First-principles data

r²SCAN+rVV10//rev-vdW-DF2 gives the reaction O2* → 2 O* on Ir(111) precovered with 2.9 CH2CHCH2 per nm² (1.03 nm² cell) (remark: the same calculation in rev-vdW-DF2 missed its lab check on clean surfaces' barriers) an activation energy (E$_a$) relative to the adsorbed reactant state of 0.15 eV, a reverse barrier height, E$_b$,rev, from products at infinite separation on the surface of 2.68 eV and a ΔE$_{TS}$ relative to the clean surface (gas-phase reference for both) of -0.35 eV. optB88-vdW//rev-vdW-DF2 gives the transformation of surface-bound Ta(NH$_3$)Cl$_3$ into surface-bound Ta(HCl)(NH$_2$)Cl$_2$ on the nitrogen-terminated (10-11) face of epsilon-TaN (remark: the same calculation in rev-vdW-DF2 missed its lab check) an activation energy (E$_a$) relative to the adsorbed reactant state of 2.25 eV.